Computed values

tetragonal RbCdScN2 (P-4m2) by LDA → minimum optical phonon frequency ω_min at the Γ point (imaginary modes negative) 51.15 cm-1, mean clamped-ion dielectric constant 5.724, directionally averaged long-wavelength refractive index 2.393